DFT results

## barium copper rhenium oxide (Ba<sub>4</sub>CuRe<sub>2</sub>O<sub>12</sub>) in C2/m
r2SCAN+U results
mean Bader basin volume (Ba): 21.5 Å³
mean Bader basin volume (Cu): 9.2 Å³
mean Bader basin volume (Re): 8.5 Å³
mean Bader basin volume (O): 12.6 Å³

## BaLaSn2 in Cmcm
r²SCAN results
mean Bader basin volume (Ba): 33.9 Å³
mean Bader basin volume (La): 29.4 Å³
mean Bader basin volume (Sn): 40.8 Å³

## Fr<sub>3</sub>BAs<sub>2</sub> in C2/c
r2SCAN+rVV10 results
mean Bader basin volume (Fr): 45.2 Å³
mean Bader basin volume (B): 15.9 Å³
mean Bader basin volume (As): 44.3 Å³

## gallium vanadium fluoride (GaVF<sub>4</sub>) in C2/c
r2SCAN+U results
mean Bader basin volume (Ga): 21.3 Å³
mean Bader basin volume (V): 7.8 Å³
mean Bader basin volume (F): 13.4 Å³

## Sc2NiCu in P4/mmm
r²SCAN results
mean Bader basin volume (Sc): 11.2 Å³
mean Bader basin volume (Ni): 21.2 Å³
mean Bader basin volume (Cu): 21.5 Å³

## Mg-Pd-Sn compound MgPdSn in F-43m
r²SCAN results
mean Bader basin volume (Mg): 6.6 Å³
mean Bader basin volume (Pd): 28.1 Å³
mean Bader basin volume (Sn): 27.8 Å³

## La-Ag-Zn compound LaAgZn<sub>2</sub> in Cmcm
r²SCAN results
mean Bader basin volume (La): 22.9 Å³
mean Bader basin volume (Ag): 23.0 Å³
mean Bader basin volume (Zn): 18.7 Å³

## ThIn2Hg2I6 in C2/m
r2SCAN+rVV10 results
mean Bader basin volume (Hg): 42.6 Å³
mean Bader basin volume (In): 33.7 Å³
mean Bader basin volume (Th): 23.0 Å³
mean Bader basin volume (I): 48.6 Å³

## gold indium antimonide (Au<sub>14</sub>InSb) in Amm2
r²SCAN results
mean Bader basin volume (Au): 18.5 Å³
mean Bader basin volume (In): 15.6 Å³
mean Bader basin volume (Sb): 19.1 Å³

## stannite SnHgCu2Te4
r2SCAN+rVV10 results
mean Bader basin volume (Cu): 17.2 Å³
mean Bader basin volume (Hg): 29.1 Å³
mean Bader basin volume (Sn): 26.7 Å³
mean Bader basin volume (Te): 37.0 Å³

## RbK3Cd2Pb2 in Pm, no. 6
r²SCAN results
mean Bader basin volume (Rb): 33.8 Å³
mean Bader basin volume (K): 27.2 Å³
mean Bader basin volume (Cd): 41.7 Å³
mean Bader basin volume (Pb): 60.2 Å³

## Hf-Ir-Pt compound Hf<sub>2</sub>IrPt in Cmcm
r²SCAN results
mean Bader basin volume (Hf): 12.9 Å³
mean Bader basin volume (Ir): 25.1 Å³
mean Bader basin volume (Pt): 22.4 Å³